Computed values

Pr2VCrO6 (P4/mmm) / SevenNet-0 (machine-learned potential) (remark: without LO-TO splitting) / highest zone-center phonon frequency 654 cm⁻¹